rhombohedral Mg₃PN (R-3c) / r2SCAN / nearest neighbours (Mg–N): 2.10 Å / nearest neighbours (Mg–P): 2.64 Å
monoclinic AgAsS₂ (P2₁/c) / r²SCAN+rVV10 / nearest neighbours (As–S): 2.24 Å / nearest neighbours (Ag–S): 2.37 Å
monoclinic BiPbF₇ (P2₁) / r2SCAN / nearest neighbours (Pb–F): 2.05 Å / nearest neighbours (Bi–F): 2.25 Å
monoclinic PtNi₃Co (P2₁/m) / r2SCAN / nearest neighbours (Ni–Ni): 2.40 Å / nearest neighbours (Co–Ni): 2.45 Å / nearest neighbours (Co–Pt): 2.54 Å
orthorhombic NiCo₅Sc₆ (Cmmm) / r2SCAN / nearest neighbours (Sc–Co): 2.70 Å / nearest neighbours (Sc–Ni): 2.74 Å
hexagonal CuPtSr₂P₂ (P-6m2) / r2SCAN / nearest neighbours (Cu–P): 2.36 Å / nearest neighbours (Pt–P): 2.36 Å / nearest neighbours (Sr–P): 3.22 Å
monoclinic CoNi₄O₈ (C2/m) / r²SCAN+U / nearest neighbours (Ni–O): 1.86 Å / nearest neighbours (Co–O): 1.88 Å
orthorhombic Ir₃La₄Ge (Pmm2) / r2SCAN / nearest neighbours (Ir–Ge): 2.60 Å / nearest neighbours (La–Ir): 2.88 Å
NbPd6Sb (P4/mmm) / r2SCAN / nearest neighbours (Nb–Pd): 2.75 Å / nearest neighbours (Pd–Pd): 2.75 Å / nearest neighbours (Pd–Sb): 2.81 Å
C12H16B2Mg (P21/c) / r²SCAN+rVV10 / nearest neighbours (C–H): 1.08 Å / nearest neighbours (B–C): 1.53 Å / nearest neighbours (Mg–C): 2.36 Å
triclinic Li₄PTe (P-1) / r2SCAN / nearest neighbours (P–P): 2.30 Å / nearest neighbours (Li–P): 2.46 Å / nearest neighbours (Li–Te): 2.78 Å
Y2CuAg (P4/mmm) / r2SCAN / nearest neighbours (Y–Cu): 3.01 Å / nearest neighbours (Y–Ag): 3.13 Å
rhombohedral SnMnTl₂Cl₆ (R-3) / r²SCAN+U+rVV10 / nearest neighbours (Mn–Cl): 2.52 Å / nearest neighbours (Sn–Cl): 2.80 Å / nearest neighbours (Tl–Cl): 3.18 Å
Cu3Zn3Te2O12 (I213) / r²SCAN+U / nearest neighbours (Cu–O): 1.93 Å / nearest neighbours (Te–O): 1.93 Å / nearest neighbours (Zn–O): 2.02 Å
tetragonal YLi₂SbO (P4/mmm) / r2SCAN / nearest neighbours (Li–O): 2.17 Å / nearest neighbours (Y–O): 2.27 Å / nearest neighbours (Y–Sb): 3.07 Å
rhombohedral Al₃Pd₄Sc (R-3m) / r2SCAN / nearest neighbours (Pd–Al): 2.57 Å / nearest neighbours (Sc–Pd): 2.74 Å